First-principles data

TiAlN<sub>2</sub> [I4<sub>1</sub>/amd, tetragonal], Ar bound to the Al vacancy / r²SCAN (remark: not checked against measurements; the small cell strains the interstitial, raising its energy; the lone vacancy reconstructs, with one Ti atom moved from its own site to a site of Al) / log10 of the vacancies per host atom needed to trap half of the Ar (100 °C): -72.8 / log10 of the vacancies per host atom needed to trap half of the Ar (400 °C): -40.3 / log10 of the vacancies per host atom needed to trap half of the Ar (800 °C): -25.3